Computed values

According to band alignment in G0W0 (on r²SCAN's bands), In2Al2Si11C11O6 (0001) (space group No. 156) has an ionization energy (G0W0) of 9.39 eV and an E_vac − E_CBM (G0W0, most stable face) of 6.43 eV.

At the band alignment in G0W0 (on r²SCAN's bands) level, Hg2(HF)(OH)2F2 (0 0 1) (space group No. 4) shows an ionization energy (G0W0) of 10.00 eV and a G0W0 electron affinity of 5.20 eV.